Simulation summary

Task: estimate the DFT (PBEsol) result for AlCdPSe [R3m, rhombohedral].
Answer: elastic stiffness coefficient c13 44.14 GPa, elastic stiffness coefficient c33 133.5 GPa, elastic stiffness coefficient c44 24.31 GPa, Poisson's ratio from the Hill-averaged bulk and shear moduli 0.317, longitudinal acoustic velocity (polycrystalline average) 4.921 km/s and transverse wave speed c_T in a polycrystalline solid 2.548 km/s